Calculated properties

We ran DFT-PBEsol on GaAl4Sb5 in Imm2 (+1.5% biaxial strain in the (100) plane) (remark: without LO-TO splitting) and found that its ω_max(Γ) is 311 cm^-1.